Computed values

Crystal	Space group	Case	Functional	Phonon frequency below which 50% of the heat is carried [cm-1]	Phonon frequency below which 90% of the heat is carried [cm-1]
PdSeO3	P21/m, #11	T/K = 600	r²SCAN+rVV10	51	208